Simulation summary

| Compound | Space group | Theory | Onset of direct absorption at 1 per μm [eV] | Computed onset above band gap [eV] | Onset of direct absorption at 10 per μm [eV] | Direct absorption at 589 nm [per μm] | Efficiency of an ideal solar cell 0.5 μm thick by direct absorption [%] |
|---|---|---|---|---|---|---|---|
| potassium scandium niobium oxide (K3ScNb2O8) | P-3m1, no. 164 | r2SCAN shifted to the HSE06 gap | 5.70 | 0.12 | 6.12 | 0.00 | 0.0 |
| LiAg(NO3)2 | C2/c, no. 15 | r2SCAN shifted to the HSE06 gap | 3.94 | 0.39 | 4.35 | 0.00 | 0.1 |